compound & space group & case & theory & remark & result \\
\hline
a-In-Zn-O (cation ratio In:Zn = 5:1) & - & Zn atom (bonded to 5 O at 1.94 to 2.25 Å), defect-free, melt-quenched sample 5 & HSE06 on r²SCAN geometries & such values missed their lab check; a learned potential made the glass & nuclear quadrupole coupling constant C_Q of ⁶⁷Zn -21.8 MHz \\
Ge–Ge bond oxidation in Ge(OH)F$_2$-GeH$_3$ (a germanium cluster model) by H$_2$O$_2$ in aqueous solution & - & with 3 extra water molecules treated explicitly, 1 mol L⁻¹ etchant, oxidation via a multistep mechanism & PBE0-D3(BJ)/SMD//B3LYP-D4 & this method missed its lab check; in ωB97M-V/SMD it lies below a neighboring minimum, so is no barrier from that side & ΔG‡(TS2, H transfer) measured from the separated reactants at 25 °C 34.3 kJ/mol \\
copper at the Σ5 (001) twist grain boundary in face-centered cubic iridium & - & solute swapped for an Ir atom 1.2 Å from the plane of the boundary, one per 0.74 nm² of boundary area & r²SCAN & this method missed its lab check & impurity segregation energy with respect to the substitutional position in bulk Ir (negative = attractive) -0.27 eV \\
pristine Rh(111) & - & ordered monolayer of the amine C12H27N (R-NH2 → RNH2*, R = dodecyl), 5.36 molecules/nm², 1 per cell & optB88-vdW on rev-vdW-DF2 geometries & not checked against measurements & ΔE$_{rxn}$ per molecule (vs uncoated surface + gas, negative if favourable) -2.25 eV \\
C & Fd$\bar{3}$m, cubic & S on a lattice site next to N on a lattice site, ground-state configuration in each charge state & HSE & - & lowest eigenvalue of the elastic dipole tensor in charge state +1, with the Fermi level at the VBM (positive for lattice expansion) 16.2 eV; median eigenvalue of P$_{ij}$ for q = +1 and E$_F$ = E$_v$ (positive = lattice expansion) 16.2 eV; highest elastic dipole principal value for the defect with charge +1, Fermi level at the top of the valence band (expansion positive) 48.3 eV \\
gaseous In(iPr)3 & - & name: triisopropylindium & G0W0@ωB97X-D3(BJ)//ωB97X-D3(BJ) & - & binding energy of occupied level 1, counted from the highest, with levels of like energy grouped 8.1 eV \\
clean monoclinic ZrO$_2$($\bar{1}$11) slab & - & Cl atom (in Cl3Si; bonded to Si, and to Zr of the surface; Cl-Si 2.26 Å, Cl-surface Zr 2.66 Å) of the adsorbed product of the step SiCl3* → SiCl2* + Cl* (earlier: Si2Cl6 dissociates at its bond to SiCl3; SiCl3 = trichlorosilyl), adsorbed at an areal density of 0.75/nm² & PBEsol ΔSCF on r²SCAN+rVV10 geometries & not checked against measurements; the product may have lower forms & chemical shift ΔE$_b$ of the chlorine 2p3/2 binding energy relative to chlorine bonded to silicon in Si$_2$Cl$_6$ vapour -2.30 eV \\
Si$_3$H$_8$* dissociation into SiH$_3$SiHSiH$_3$* and H* on Si-terminated NiSi$_2$(111) with 15.6 preadsorbed Ni atoms per nm² & - & 1.15 nm² surface supercell & harmonic transition-state theory on rev-vdW-DF2 & this method missed its lab check on clean surfaces' barriers; the surface itself rearranges; an adsorbate has partly split; an adsorbed state may be short-lived; the barrier may be far too high, as the path may not begin at the reactant's lowest pose & log10 of the reverse rate constant in s⁻¹ at 300 °C, per site at unit coverages 13.1 \\
hydroxyl-covered (0001) facet of hexagonal-phase La$_2$O$_3$ (10.0 OH/nm²) & - & band of the Hf-O stretch of O bonded to Hf and three La (mixed with the La-O stretch of O bonded to Hf and three La; one mode per cell) at the reacting site before the step O-HfCl3* + H2O → O-HfCl2(OH)* + HCl (earlier: HfCl4 binds at O-H and loses Cl as HCl), 1.2 nm² supercell & GGA-PBEsol & one of several forms of this termination & mean length of the bonds involved in the stretch 1.958 Å \\
S replacing O near the interface of amorphous HfO$_2$ on a single MoS$_2$ layer & - & interface 2, depth 5.5 Å into a-HfO$_2$, 3 hafnium neighbors & HSE06+D3(BJ) & one site in one model & net magnetic moment (spin only) in charge state +1 1 Bohr magnetons; shortest bond length of the S atom, to Hf, charge state +1 2.579 Å; IAO-based partial atomic charge on S at total charge +1 -0.19 e; max. Hirshfeld spin per atom (S, q = +1) 0.58 Bohr magnetons \\
VN & P$\bar{6}$m2, hexagonal & vacancy-mediated migration of Ti, occupying the V lattice site, associated with a missing V atom & r²SCAN & this method missed its lab check & diffusion activation energy at constant vacancy concentration 2.12 eV \\
BAs (F-43m) with 6.25% of the B atoms replaced by Zn (2.3×10²¹ cm⁻³) & - & neutral dopants in a periodic supercell, undoped r2SCAN lattice parameters, without SOC & LAK on r²SCAN geometries & not checked against measurements & Fermi level position below the VBM in a rigid-band model of the undoped host with the same number of holes 0.590 eV; Fermi-level density of states N(E$_F$) for the same number of holes in rigid host bands 6.5e+21 per eV per cm³ \\
α-cristobalite SiO$_2$(101) with a single-silanol density of 4.9 nm⁻² & - & band of the antisymmetric C-H stretch of CH3 bonded to O (2 modes per cell) at the reacting site after the step O-HfCl3* + MeOH → O-HfCl2(OMe)* + HCl (earlier: HfCl4 binds at O-H and loses Cl as HCl), 1.6 nm² supercell & GGA-PBEsol & the product may have lower forms & mean length of the bonds involved in the stretch 1.105 Å \\
[Sr(C$_4$H$_4$O$_6$)(H$_2$O)$_6$] in aqueous solution & - & dodecahedral, singlet, ligand bound by 2 carboxyl O, protonated at alcohol O ×2; ligand, in any protonation state: L-tartrate & ωB97M-V/SMD//B3LYP-D4 with no outer waters & - & IAO partial charge of Sr 1.77 e; q$_{IAO}$(L-tartrate) -1.77 e; mean IAO charge of the aqua ligands 0.00 e; charge of the most positive hydrogen atom in the intrinsic atomic orbital basis 0.423 e \\
polar orthorhombic Hf$_{0.5}$Zr$_{0.5}$O$_2$ whose cation sites are 6.25% Gd and 3.12% Ge, with 1.56% of the O sites vacant to compensate & - & stress-free, one Zr$_{15}$Hf$_{14}$Gd$_2$GeO$_{63}$ SQS, monodomain, 1 = long axis, 3 = polarization direction with fluorite as the nonpolar reference & r²SCAN & not checked against measurements & piezoelectric charge constant d31 -2.9 pm/V; piezoelectric charge constant d32 -2.4 pm/V; piezoelectric charge constant d15 0.0 pm/V; piezoelectric charge constant d24 11.6 pm/V \\
gaseous V(NtBu)F3 & - & name: (tert-butylimido)trifluorovanadium & ωB97X-D3(BJ) & - & internuclear separation R(V–N) 1.579 Å; distance from central V to ligand F 1.742 Å; smallest fluorine–vanadium–fluorine angle 111 °; largest ∠F–V–F 112 °; smallest angle subtended at vanadium by its fluorine and nitrogen neighbours 107 °; largest F–V–N bond angle 108 ° \\